Compound & Symmetry & Method & Heat of formation [eV atom⁻¹] \\
\hline
Ca$_2$CdOsO$_6$ & R3, no. 146 & DFT-r2SCAN & -2.1 \\
Mg2Pt8Sb & P4/mmm & DFT-r2SCAN & -0.6 \\
Rb$_2$GdF$_5$ & Pnma, no. 62 & DFT-r2SCAN & -3.7 \\
ScMg$_2$Zr$_4$ & Cmmm, no. 65 & DFT-r2SCAN & 0.1 \\
K$_2$Cd$_3$SnP$_4$ & Cm, no. 8 & r²SCAN+rVV10 & -0.4 \\
Hf$_5$ZnBi$_3$ & P6$_3$/mcm, no. 193 & DFT-r2SCAN & -0.2 \\
K3Sm2DyS6 & C2/m & r²SCAN+rVV10 & -2.2 \\
Na$_2$UPuBr$_8$ & P2/m, no. 10 & r²SCAN+U & -1.8 \\
UPtGe & Pnma, no. 62 & DFT-r2SCAN & -0.9 \\
LiZrIrPb & F-43m, no. 216 & DFT-r2SCAN & -0.6 \\
C19H18O3 & Cc & r²SCAN+rVV10 & -0.1 \\
Y$_2$Pt$_3$CuGe$_4$ & P-4m2, no. 115 & DFT-r2SCAN & -0.8 \\